DFT results

IrSn$_2$U (Immm, orthorhombic) by LDA → density of states within about 0.4 eV of the Fermi level 2.041 states/eV per atom, spin polarisation near the Fermi level 76.37 %, largest spin moment on one atom 2.220 μB
CoHf$_4$Ni$_3$Si$_4$ (Pmm2, orthorhombic) by vdW-DF-C09 → density of states within about 0.4 eV of the Fermi level 0.517 states/eV per atom
AlGaIr$_{12}$Ta$_2$ (I4/mmm, tetragonal) by r2SCAN → density of states within about 0.4 eV of the Fermi level 0.679 states/eV per atom
Mn5Fe2Ni7 (P4/mmm), +3.6% biaxial strain in the (001) plane, other dimensions held by HSE06 → density of states within about 0.4 eV of the Fermi level 0.156 states/eV per atom, spin polarisation near the Fermi level 49.55 %, largest spin moment on one atom 4.075 μB
Ag10Au2In3Sn (Pmmm) by PBEsol (remark: doubtful) → density of states within about 0.4 eV of the Fermi level 0.342 states/eV per atom
SeTeV (P-3m1, trigonal), in the MoSeTe lattice by r2SCAN+D3(BJ) → density of states within about 0.4 eV of the Fermi level 0.344 states/eV per atom, spin polarisation near the Fermi level 2.39 %, largest spin moment on one atom 1.201 μB
TaNbVWTe8 (Cm), +3% biaxial strain in the (100) plane by rVV10 → density of states within about 0.4 eV of the Fermi level 0.613 states/eV per atom, spin polarisation near the Fermi level -9.29 %, largest spin moment on one atom 1.327 μB, energy relative to the unstrained cell 16.54 meV/atom, mean in-plane stress, positive in tension 3.098 GPa
MoReS$_2$Te$_2$ (Cm, monoclinic), +2.4% [001]/[010] shear strain by r2SCAN+D3(BJ) → density of states within about 0.4 eV of the Fermi level 0.235 states/eV per atom, energy relative to the unstrained cell 2.523 meV/atom, shear stress 1.562 GPa
CrAu2 (Pnma) by PBEsol (remark: not the ground state) → density of states within about 0.4 eV of the Fermi level 0.848 states/eV per atom, spin polarisation near the Fermi level 46.29 %, shear modulus (Hill average) 41.78 GPa, Young's modulus (Hill average) 114.1 GPa, largest spin moment on one atom 3.535 μB, Poisson's ratio (Hill average) 0.365
UFe4B (P6/mmm) by PBEsol+SOC (remark: doubtful) → density of states within about 0.4 eV of the Fermi level 1.413 states/eV per atom, largest spin moment on one atom 1.322 μB, largest orbital moment on one atom, in size 0.786 μB
S$_5$Sn$_3$Te$_3$Zr (P3m1, trigonal), at a pressure of 0.5 GPa by TM → density of states within about 0.4 eV of the Fermi level 0.244 states/eV per atom
AuCuIn$_2$Pd$_6$ (P-1, triclinic), (001) biaxial strain, ε = +1.6% by r2SCAN → density of states within about 0.4 eV of the Fermi level 0.389 states/eV per atom, energy relative to the unstrained cell 6.327 meV/atom, mean in-plane stress, positive in tension 3.801 GPa